Computed values

Experimentally, Ni (Fm-3m) has a mean surface energy of 2.28 J/m² (solid-vapor surface).
Task: estimate the r2SCAN meta-GGA result for fcc nickel (001) (thickness t = 12.1 Å) (remark: doubtful: it includes the strain energy of another functional's geometry).
Answer: E<sub>surf</sub> 2.54 J/m2

Q: What does HSE12s give for monoclinic CaAuZn<sub>3</sub> in C2/c?
A: The electronic DOS in a window of about ±0.4 eV centered on the Fermi energy is 0.387 states/eV per atom.

Task: estimate the SOGGA result for Pt<sub>Ru</sub> in tetragonal Nb<sub>4</sub>VRu in P4/mmm (1/4 substitution).
Answer: substitution energy E<sub>sub</sub> -0.13 eV

Task: estimate the r2SCAN+rVV10 result for Hf<sub>V</sub> in cubic Nb<sub>6</sub>VAl in Pm-3 (1/4 substitution).
Answer: electronic DOS in a window of about ±0.4 eV centered on the Fermi energy 0.990 states/eV per atom

Task: estimate the HSE06 hybrid DFT result for V<sub>B</sub><sup>×</sup> (3-fold site) in monoclinic CaB<sub>2</sub>S<sub>4</sub> in Cc (42-atom supercell, referenced to the pure elements).
Answer: defect formation enthalpy ΔH<sub>f</sub> 2.58 eV

Measurements on undoped CdSnP2 (chalcopyrite, I-42d) find a band gap of 1.17 eV (298 K, direct).
Task: estimate the HISS result for Se substituting for Cd in chalcopyrite CdSnP2 in I-42d (25% Se).
Answer: theoretical largest energy gap near the Fermi level 0.925 eV and theoretical ε(lowest unoccupied) − ε(highest occupied) 0.925 eV

Q: What does HSEsol give for hexagonal Al<sub>3</sub>PAs<sub>2</sub> (10-10) in P6<sub>3</sub>mc (thickness t = 6.9 Å)?
A: The electron affinity (EA) is 3.69 eV.

Task: estimate the SCAN+rVV10 result for the (101) surface of CrSi in P4/nmm (10.3 Å film) (remark: doubtful: it includes the strain energy of another functional's geometry).
Answer: E<sub>surf</sub> 3.07 J/m2

Q: What does r2SCAN meta-GGA give for orthorhombic ScNiAl<sub>2</sub> in Cmcm?
A: The electronic DOS in a window of about ±0.2 eV centered on the Fermi energy is 0.387 states/eV per atom.

Task: estimate the r2SCAN0 result for Ir<sub>Si</sub> (site 1 of 3) in HP2-silicon disulfide (1/12 substitution).
Answer: theoretical largest energy gap near the Fermi level 2.227 eV, theoretical ε(lowest unoccupied) − ε(highest occupied) 2.227 eV, cell spin magnetic moment 1 μB and largest on-site spin moment 0.461 μB

Task: estimate the WC result for tetragonal CdSn<sub>4</sub>Se<sub>5</sub> (100) in I4/m (thickness t = 4.7 Å) (remark: doubtful).
Answer: work function Φ 4.29 eV

Q: What does AM05 give for trigonal ordered Cd<sub>0.75</sub>Hg<sub>0.25</sub>S<sub>0.5</sub>Te<sub>0.5</sub> (11-20) in P3m1 (thickness t = 10.9 Å)?
A: The valence band maximum below the vacuum level is 5.20 eV.

Q: What does DFT-LDA give for Se<sub>i</sub><sup>×</sup> in orthorhombic CaLa<sub>3</sub>Se<sub>4</sub> in Cmmm (calculated in a cell of 32 atoms)?
A: The electronic DOS in a window of about ±0.4 eV centered on the Fermi energy is 0.468 states/eV per atom.

Task: estimate the PBEsol+DMFT result for monoclinic MoRuNi (010) in P2<sub>1</sub>/m (thickness t = 4.2 Å).
Answer: largest screened d-shell local moment in the paramagnetic phase 0.138 μB, maximum short-time (τ = 0) d-shell moment 1.828 μB and quasiparticle mass enhancement 1.317

Task: estimate the SCAN result for Sb<sub>Sn</sub> (next to 2 Ge, 1 Si and 1 Sn) in monoclinic Sn<sub>3</sub>Ge<sub>4</sub>Si<sub>5</sub> in Cm (1/6 substitution) (remark: doubtful: it includes the strain energy of another functional's geometry).
Answer: substitution energy E<sub>sub</sub> 0.58 eV

Task: estimate the r2SCAN meta-GGA result for tetragonal Hf<sub>5</sub>MnRh<sub>4</sub> (110) in P4/mmm (thickness t = 9.0 Å) (remark: doubtful).
Answer: work function Φ 3.98 eV

Task: estimate the HSE06 hybrid DFT result for S<sub>P</sub> (site 1 of 2) in monoclinic Y<sub>5</sub>HfP<sub>6</sub> in C2/m (1/18 substitution) (remark: doubtful: the average over energy may be far from the value at the Fermi level itself, and can even change the other way).
Answer: electronic DOS in a window of about ±0.4 eV centered on the Fermi energy 0.169 states/eV per atom

Q: What does r2SCAN meta-GGA give for N<sub>O</sub> (site 2 of 2) in trirutile WV<sub>2</sub>O<sub>6</sub> (4.17% N doping)?
A: The electronic DOS in a window of about ±0.4 eV centered on the Fermi energy is 0.330 states/eV per atom, the spin polarisation of the electronic states near the Fermi level is 99.11 %, the cell spin magnetic moment is 15 μB and the largest on-site spin moment is 1.566 μB.

Q: What does HSE06 hybrid DFT give for Y6NiSn2 in P-62m?
A: The electronic DOS in a window of about ±0.4 eV centered on the Fermi energy is 0.970 states/eV per atom.

Task: estimate the HSE06 hybrid DFT result for monoclinic zirconium tetrafluoride (001) in P2<sub>1</sub>/c (thickness t = 7.7 Å).
Answer: theoretical lowest direct bandgap 7.177 eV

Q: What does HSE03 give for hexagonal MgScPt (10-10) in P-62m (thickness t = 18.4 Å) (remark: doubtful: it includes the strain energy of another functional's geometry)?
A: The E<sub>surf</sub> is 1.27 J/m2.

Q: What does r2SCAN meta-GGA give for rhombohedral ZnPbF<sub>6</sub> (10-10) in R-3 (thickness t = 4.6 Å)?
A: The electron affinity (EA) is 8.23 eV.

Task: estimate the r2SCAN+SOC result for the (11-20) surface of Nb2CuC in P63/mmc (7.8 Å film).
Answer: electronic DOS in a window of about ±0.2 eV centered on the Fermi energy 0.674 states/eV per atom

Q: What does SevenNet-l3i5 (machine-learned potential) give for orthorhombic YRu<sub>2</sub>CP (100) in Cmcm (thickness t = 5.6 Å)?
A: The E<sub>surf</sub> is 1.57 J/m2.

Q: What does DFT-LDA give for tetragonal RuPt<sub>2</sub>Ni<sub>2</sub>Al<sub>5</sub> (110) in P4mm (thickness t = 8.5 Å) (remark: doubtful: it includes the strain energy of another functional's geometry)?
A: The E<sub>surf</sub> is 1.76 J/m2.

Q: What does rVV10 give for rhombohedral Zr<sub>3</sub>TaTe<sub>8</sub> in R-3m?
A: The cell volume per atom is 31.3 Å³/atom.

Q: What does DFT (PBEsol) give for rhombohedral Bi<sub>2</sub>PbSnO<sub>6</sub> in R3?
A: The ε<sub>s</sub> is 39.8.

Q: What does r2SCAN meta-GGA give for orthorhombic ordered BaAl<sub>2</sub>Si<sub>1.5</sub>Ge<sub>0.5</sub> in C222?
A: The a-axis length is 6.649 Å, the unit cell dimension b is 6.703 Å and the lattice parameter c is 9.986 Å.

Task: estimate the DFT (PBEsol) result for rhombohedral Sc<sub>3</sub>C (11-20) in R-3m (thickness t = 8.2 Å).
Answer: work function Φ 3.15 eV

Q: What does AM05 give for Hg<sub>Ag</sub> in cubic NaAg<sub>3</sub>TiTe<sub>4</sub> in P-43m (1/12 substitution)?
A: The theoretical largest energy gap near the Fermi level is 0.562 eV and the theoretical ε(lowest unoccupied) − ε(highest occupied) is 0.190 eV.

Q: What does r2SCAN meta-GGA give for rhombohedral LaRuCo<sub>2</sub> (11-20) in R3m (thickness t = 8.3 Å)?
A: The theoretical band gap is 0.00 eV.

Q: What does RS-DDH give for Sr<sub>La</sub> in orthorhombic perovskite lanthanum gallate (1/8 substitution)?
A: The cell spin magnetic moment is 1 μB.